Computed values

Within r²SCAN, HfPScSe [R3m, #160] is found to have a states at Fermi level with spin-orbit coupling of 0.19 per eV per atom.
Within r²SCAN, intermetallic Mg3AgAu12 [P4/mmm, #123] is found to have a states at Fermi level with spin-orbit coupling of 0.30 per eV per atom.
Within r²SCAN, intermetallic La8Ir3 [R-3, #148] is found to have a states at Fermi level with spin-orbit coupling of 1.02 per eV per atom and a cohesive energy with spin-orbit coupling of 5.04 eV/atom.
NiPt2F11 [Ibam] was studied in r²SCAN+U+rVV10, where its states at Fermi level with spin-orbit coupling equals 0.53 per eV per atom.